We ran HSE06 on F on O's site in amorphous InGaZnO4 of low density (5.24 g/cm³) (mean over sites, Fermi level at the conduction band minimum, against ½F2 and ½O2) (remark: a learned potential made the glass; not checked against measurements) and found that its energy of formation for charge state +1 is -0.65 eV.